First-principles data

Calculations on Rb$_2$PBr$_5$ (I4mm) with HSE06 hybrid DFT yield a calculated E$_g$ of 3.06 eV.

Calculations on Th$_2$Ce$_3$LaP$_6$ (C2/m) with HSE06 hybrid DFT yield a calculated E$_g$ of 0.00 eV.

With GW (G₀W₀@r²SCAN), we obtain for HoAsO$_4$ (I4$_1$/amd) (remark: 4f levels left out) a calculated E$_g$ of 7.18 eV.

Calculations on PdHgF$_4$ (P2$_1$/c) with HSE06 hybrid DFT yield a calculated E$_g$ of 2.51 eV.